Calculated properties

Calculations on CF<sub>2</sub> adsorbed on Si(111)-(1×1)-H with monolayer H termination of the top Si atoms (coverage 0.87 per nm², reacted: CHF2 (with H from the surface, on Si)) with r2SCAN+rVV10 (remark: not checked against measurements; other products may be lower) yield an adsorption energy with surface reaction, referenced to the gas-phase molecule (exothermic negative) of -2.75 eV.
With r2SCAN+rVV10, we obtain for trifluoroacetylacetone (enol) adsorbed on α-cristobalite SiO2(101) with 2.4 OSiMe3 and 2.4 OH per nm² (coverage 0.61 per nm², reacted: C6H8O2F3 (with CH3 from the surface, on Si), 1 O-H bond opened and 1 O-H bond formed) (remark: not checked against measurements; one of several forms of this termination; other products may be lower) an adsorption energy with surface reaction, referenced to the gas-phase molecule (exothermic negative) of -1.55 eV.
Calculations on SiCl<sub>4</sub> adsorbed on the clean Cu(100) surface (coverage 0.99 per nm², reacted: split into SiCl3 (on Cu) and Cl (on Cu), 1 Si-Cl bond opened) with vdW-DF2 (remark: the same calculation in r2SCAN+rVV10 missed its lab check; other products may be lower) yield an adsorption energy with surface reaction, referenced to the gas-phase molecule (exothermic negative) of -0.96 eV.
Calculations on BuPO3H2 adsorbed on hydroxylated monoclinic HfO2(-111), with 2.3 terminal OH and 2.3 bridging OH per nm² (coverage 0.76 per nm², reacted: split into C4H10PO3 (on Hf) and H (on O), 1 O-H bond opened) with HSE06-D3//r2SCAN+rVV10 (remark: not checked against measurements; other products may be lower) yield an adsorption energy with surface reaction, referenced to the gas-phase molecule (exothermic negative) of -3.65 eV.
Calculations on XeF2 adsorbed on TiN(111), with a full layer of NH in the places of the next N (coverage 1.08 per nm², reacted: split into Xe (unbound) and 2 × F (on Ti), 2 Xe-F bonds opened) with rev-vdW-DF2 (remark: not checked against measurements; an idealized termination) yield an adsorption energy with surface reaction, referenced to the gas-phase molecule (exothermic negative) of -5.24 eV.
Calculations on COS adsorbed on the clean Rh(111) surface (coverage 1.01 per nm², reacted: split into CO (on Rh) and S (on Rh), 1 S-C bond opened) with r2SCAN+rVV10 (remark: this method missed its lab check; other products may be lower) yield an adsorption energy with surface reaction, referenced to the gas-phase molecule (exothermic negative) of -4.20 eV.
With r2SCAN+rVV10, we obtain for SiH2Cl2 adsorbed on hydroxylated wurtzite ZnO(0001), with 5.6 bridging OH per nm² (coverage 0.92 per nm², reacted: split into SiH2Cl (on O) and Cl (on Zn), 1 Si-Cl bond opened) (remark: not checked against measurements; the slab has an unscreened polarization field; other products may be lower) an adsorption energy with surface reaction, referenced to the gas-phase molecule (exothermic negative) of -3.22 eV.
Calculations on WF6 adsorbed on bare monoclinic ZrO2(-111) (coverage 0.75 per nm², reacted: split into WF5 (on O and Zr) and F (on Zr), 1 W-F bond opened) with rev-vdW-DF2//r2SCAN+rVV10 (remark: not checked against measurements; other products may be lower) yield an adsorption energy with surface reaction, referenced to the gas-phase molecule (exothermic negative) of -2.20 eV.
Calculations on SiH<sub>2</sub>I<sub>2</sub> adsorbed on the Ir(111)(2×2)-O surface with O in fcc hollows at 1/4 ML (coverage 0.98 per nm², reacted: split into SiHI (on Ir and O), OH (with O from the surface, unbound) and I (on Ir), 1 Si-H and 1 I-Si bonds opened) with rev-vdW-DF2 (remark: not checked against measurements; other products may be lower) yield an adsorption energy with surface reaction, referenced to the gas-phase molecule (exothermic negative) of -4.13 eV.
With r2SCAN+rVV10, we obtain for NH3 adsorbed on hydroxylated anatase TiO2(001), with 4.7 terminal OH per nm² (coverage 0.78 per nm², reacted: NH4 (with H from the surface, unbound)) (remark: not checked against measurements; the real surface's reconstruction is left out; other products may be lower) an adsorption energy with surface reaction, referenced to the gas-phase molecule (exothermic negative) of -0.97 eV.
Calculations on HCl adsorbed on bare GaP(110) (coverage 0.80 per nm², reacted: split into Cl (on Ga) and H (on P), 1 Cl-H bond opened) with rev-vdW-DF2//r2SCAN+rVV10 (remark: the same calculation in r2SCAN+rVV10 missed its lab check; other products may be lower) yield an adsorption energy with surface reaction, referenced to the gas-phase molecule (exothermic negative) of -1.25 eV.
Calculations on GeCl<sub>4</sub> adsorbed on the clean Ru(0001) surface (coverage 0.99 per nm², reacted: split into GeCl (on Ru) and 3 × Cl (on Ru), 3 Ge-Cl bonds opened) with vdW-DF2 (remark: the same calculation in r2SCAN+rVV10 missed its lab check) yield an adsorption energy with surface reaction, referenced to the gas-phase molecule (exothermic negative) of -4.42 eV.
With rev-vdW-DF2//r2SCAN+rVV10, we obtain for F<sub>2</sub> on the fully Si–H terminated 4H-SiC(0001) surface (coverage 1.02 per nm², reacted: split into F (on Si) and HF (with H from the surface, unbound), 1 F-F bond opened) (remark: not checked against measurements; other products may be lower) an adsorption energy with surface reaction, referenced to the gas-phase molecule (exothermic negative) of -6.93 eV.
With RPBE-D3//r2SCAN+rVV10, we obtain for acetic acid adsorbed on Si0.5Ge0.5(100), with OH on each dimer's Si and H on its Ge, on alternate sides of the row (coverage 0.82 per nm², reacted: 1 of its O on 1 Si, 1 of its C on 1 Ge, inserted into a surface bond, and in the surface 1 Ge-Si bond opened) (remark: not checked against measurements; one random arrangement of the alloy; other products may be lower) an adsorption energy with surface reaction, referenced to the gas-phase molecule (exothermic negative) of -0.61 eV.
Calculations on HBr adsorbed on amorphous Si3N4 with 4.3 NH2 and 4.3 NH per nm² (coverage 0.86 per nm², reacted: split into Br (unbound) and H (on N), 1 Br-H bond opened) with RPBE-D3//r2SCAN+rVV10 (remark: not checked against measurements; one small patch, and a learned potential made the glass; the surface is metastable, as it has a lower form; other products may be lower) yield an adsorption energy with surface reaction, referenced to the gas-phase molecule (exothermic negative) of -1.47 eV.
With RPBE-D3//r2SCAN+rVV10, we obtain for SiCl4 adsorbed on GaN(0001), with H on three in four of the top Ga atoms (coverage 0.95 per nm², reacted: split into SiH2Cl2 (with H2 from the surface, on Ga) and 2 × Cl (on Ga), 2 Si-Cl bonds opened) (remark: not checked against measurements; the slab has an unscreened polarization field; other products may be lower) an adsorption energy with surface reaction, referenced to the gas-phase molecule (exothermic negative) of -1.45 eV.